Calculated properties

Formula	Space group	Case	Theory	Result
NbLiCu<sub>4</sub>	F-43m, cubic	-	hybrid DFT (HSE06)	volume 13 Å³ per atom
HfSnGe<sub>2</sub>O<sub>8</sub>	C2/m, monoclinic	-	r²SCAN-L	computed smallest direct gap 2.075 eV
CrMo<sub>4</sub>	R-3m, rhombohedral	-	DFT-PBEsol	volume 15 Å³ per atom
Tl<sub>3</sub>TeBr	C2/m, monoclinic	+1.5% isotropic strain within the (100) plane	DFT-PBEsol	lowest optical phonon at the zone centre (negative if imaginary) 16.86 cm⁻¹